{"formula": "RbAlP2S7", "sg": "C2", "xc": "r²SCAN+rVV10", "C11 [GPa]": 90.4, "C12 [GPa]": 18.4, "C13 [GPa]": 10.2, "C22 [GPa]": 62.4, "C23 [GPa]": 7.9, "C33 [GPa]": 28.7}
{"formula": "Ag2Sn3Se4", "sg": "C2/m", "xc": "r²SCAN+rVV10", "C44 [GPa]": 17.0, "C55 [GPa]": 22.6, "C66 [GPa]": 45.9, "C15 [GPa]": 7.6, "C25 [GPa]": 8.3, "C35 [GPa]": 4.3}
{"formula": "RbAgCu2Cl4", "sg": "I222", "xc": "r²SCAN+rVV10", "C44 [GPa]": 5.5, "C55 [GPa]": 5.6, "C66 [GPa]": 10.2}
{"formula": "Eu3As2S8", "sg": "R-3c", "xc": "r²SCAN+rVV10", "C11 [GPa]": 49.4, "C12 [GPa]": 20.6, "C13 [GPa]": 22.9, "C33 [GPa]": 70.4, "C44 [GPa]": 6.3, "C14 [GPa]": 0.6}
{"formula": "ZrAsO4", "sg": "Cm", "xc": "DFT (r2SCAN)", "C44 [GPa]": 35.0, "C55 [GPa]": 28.9, "C66 [GPa]": 45.7, "C15 [GPa]": -3.5, "C25 [GPa]": -13.3, "C35 [GPa]": -24.5}
{"formula": "YZrSb2", "sg": "R-3m", "xc": "r²SCAN+rVV10", "C11 [GPa]": 137, "C12 [GPa]": 41.8, "C13 [GPa]": 65.2, "C33 [GPa]": 117, "C44 [GPa]": 69.6, "C14 [GPa]": 31.0}
{"formula": "Nb4Ni2N", "sg": "Fd-3m", "xc": "DFT (r2SCAN)", "C11 [GPa]": 380, "C12 [GPa]": 159, "C44 [GPa]": 113}
{"formula": "Sc8HfZr2", "sg": "C2/m", "xc": "DFT (r2SCAN)", "C46 [GPa]": 0.0}
{"formula": "Cu2SiTe3", "sg": "Imm2", "xc": "r²SCAN+rVV10", "C44 [GPa]": 39.0, "C55 [GPa]": 37.5, "C66 [GPa]": 18.9}
{"formula": "BaLaAgSeS2", "sg": "Cmcm", "xc": "r²SCAN+rVV10", "remark": "elastically unstable", "C44 [GPa]": -14.3, "C55 [GPa]": 26.4, "C66 [GPa]": 36.2}
{"formula": "CaYPt2Ga4", "sg": "Amm2", "xc": "DFT (r2SCAN)", "C11 [GPa]": 127, "C12 [GPa]": 99.3, "C13 [GPa]": 48.6, "C22 [GPa]": 189, "C23 [GPa]": 77.3, "C33 [GPa]": 148}
{"formula": "Ca3Ru2Ga9", "sg": "Immm", "xc": "DFT (r2SCAN)", "C11 [GPa]": 167, "C12 [GPa]": 60.1, "C13 [GPa]": 48.9, "C22 [GPa]": 121, "C23 [GPa]": 53.7, "C33 [GPa]": 141}
{"formula": "Pb2B2O5", "sg": "P1", "xc": "DFT (r2SCAN)", "C44 [GPa]": 43.6, "C55 [GPa]": 34.5, "C66 [GPa]": 19.6, "C14 [GPa]": -0.1, "C15 [GPa]": -4.3, "C16 [GPa]": -4.3}
{"formula": "Ti6N5", "sg": "C2/m", "xc": "DFT (r2SCAN)", "C11 [GPa]": 451, "C12 [GPa]": 143, "C13 [GPa]": 142, "C22 [GPa]": 457, "C23 [GPa]": 144, "C33 [GPa]": 458}
{"formula": "Ba5Ga2N4", "sg": "Cmce", "xc": "r²SCAN+rVV10", "C44 [GPa]": 23.0, "C55 [GPa]": 13.2, "C66 [GPa]": 17.4}
{"formula": "RbH3P2O6", "sg": "P-1", "xc": "DFT (r2SCAN)", "C45 [GPa]": 0.8, "C46 [GPa]": -0.8, "C56 [GPa]": 4.2}
{"formula": "Zr5Ta", "sg": "Cm", "xc": "DFT (r2SCAN)", "C44 [GPa]": 46.8, "C55 [GPa]": 37.2, "C66 [GPa]": 39.1, "C15 [GPa]": -2.9, "C25 [GPa]": -5.9, "C35 [GPa]": -0.6}
{"formula": "SrAg2GeTe4", "sg": "I222", "xc": "r²SCAN+rVV10", "C44 [GPa]": 12.8, "C55 [GPa]": 14.4, "C66 [GPa]": 15.0}
{"formula": "RbBaNbS4", "sg": "P21/m", "xc": "r²SCAN+rVV10", "C11 [GPa]": 31.3, "C12 [GPa]": 10.1, "C13 [GPa]": 15.6, "C22 [GPa]": 42.1, "C23 [GPa]": 8.9, "C33 [GPa]": 30.5}
{"formula": "Ga2GeTe4", "sg": "I-4", "xc": "r²SCAN+rVV10", "remark": "elastically unstable", "C16 [GPa]": 1.5}
{"formula": "NaSbF4", "sg": "P21/c", "xc": "r²SCAN+rVV10", "C44 [GPa]": 5.1, "C55 [GPa]": 13.3, "C66 [GPa]": 10.4, "C15 [GPa]": -10.2, "C25 [GPa]": -7.9, "C35 [GPa]": -5.0}
{"formula": "Ba2Zn2SnAs4", "sg": "C2/m", "xc": "r²SCAN+rVV10", "C11 [GPa]": 82.5, "C12 [GPa]": 33.3, "C13 [GPa]": 32.2, "C22 [GPa]": 90.7, "C23 [GPa]": 47.1, "C33 [GPa]": 91.2}
{"formula": "C6H17GeN3S3", "sg": "P-1", "xc": "r²SCAN+rVV10", "C45 [GPa]": -0.6, "C46 [GPa]": 3.5, "C56 [GPa]": -4.0}
{"formula": "Ca3Pd4In2", "sg": "C2/m", "xc": "DFT (r2SCAN)", "C11 [GPa]": 66.0, "C12 [GPa]": 44.8, "C13 [GPa]": 45.6, "C22 [GPa]": 123, "C23 [GPa]": 65.3, "C33 [GPa]": 104}